DFT results

| Formula | Symmetry | Functional | Absorption of a small sphere in water (400 to 700 nm) [μm²/μm³] | Absorption of a small sphere in water (700 to 1350 nm) [μm²/μm³] |
|---|---|---|---|---|
| monoclinic SrPdSn | P2₁/c | r2SCAN meta-GGA | 24 | 5.5 |
| orthorhombic Hf₄RhPd | Cmmm | r2SCAN meta-GGA | 14 | 5.1 |
| rhombohedral Mg₄MnTa₃N₈ | R3̄m | r2SCAN meta-GGA | 7.2 | 16 |
| cubic RhAg₇ | Fm3̄m | r2SCAN meta-GGA | 21 | 3.6 |